B2Te3O12 (space group R-3m) by HSE06 -> calculated electronic band gap 3.01 eV
CsK3SeS (space group R-3m, rhombohedral) by HSE06 -> net magnetic moment μ 0.00 μB per atom
CsScO2 (space group P63/mmc) by r2SCAN -> G-modulus 54 GPa, elastic modulus 138 GPa
Ca5Al6V4O24 (space group C2), (100) surface by r2SCAN -> specific surface energy 1.02 J m-2
KZr8N4Te8 (space group R-3m) by r2SCAN -> net magnetic moment μ 0.00 μB per atom
ordered NiGa0.5Al0.5 (space group P-6m2, hexagonal) by r2SCAN -> bulk modulus B0 147 GPa
manganese tantalum nitride Mn2TaN3 (space group Cmc2_1, orthorhombic) by r2SCAN -> bulk modulus B0 131 GPa
zirconium tungsten silicide Zr2W3Si (space group P6_3/mmc, hexagonal), (10-11)-oriented surface by r2SCAN -> WF 3.50 eV